Computed values

When GeH8 [No. 119] (at 1 gigapascals) is calculated with rev-vdW-DF2, the calculated electronic band gap is 6.10 eV.